{"compound": "Hf2V3Rh", "space_group": "R-3m", "system": "neutral Hf-on-V antisite, 24-atom cell", "method": "r2SCAN", "density of states within about 0.4 eV of the Fermi level [states/eV per atom]": 0.838}
{"compound": "rhombohedral VBaF6", "space_group": "R-3m, no. 166", "system": "(11-20) face, 11.1 Å film", "method": "HSE06", "mean distance to the nearest neighbour [Å]": 1.948, "distance between the film's outermost nuclei [Å]": 9.908, "shortest distance between two atoms [Å]": 1.787}
{"compound": "monoclinic Zn2Mg2Se3Te", "space_group": "Cm, no. 8", "system": "(010) face, 6.3 Å film", "method": "HSE06", "electron affinity [eV]": 3.15}
{"compound": "tetragonal Zn3La2Ba", "space_group": "P4/mmm, no. 123", "system": "(110) face, 10.7 Å film", "method": "HSE06", "work function [eV]": 2.78}